First-principles data

Formula	Case	Functional	Remark	Transition-state energy referenced to the reactants at infinite separation [eV]	Activation barrier relative to the adsorbed state [eV]	ΔE_TS = E_TS(with inhibitor) − E_TS(without inhibitor), best site on each surface [eV]	Reaction energy before product desorption, relative to the separated reactants [eV]
amorphous SiO₂ surface with an OH density of 4.1 nm⁻²	reaction O-H* + RuO4 → O-RuO3(OH)* at a full inhibitor layer of (dimethylamino)trimethylsilane (bound by SiMe3(NMe2) + H* → SiC3H9* + C2H7N; 2.8 per nm²), less one molecule per cell,, in-plane cell area 1.45 nm²	rev-vdW-DF2//r2SCAN+rVV10	not checked against measurements; one patch of a glass that a learned potential made; the slab has a lower form	1.09	1.45	0.38	0.75